DFT results

* (100) Pt4Cu3Al surface (C2/m, monoclinic), 7.9 Å film: hybrid DFT (HSE06) (remark: doubtful) work function Φ 4.95 eV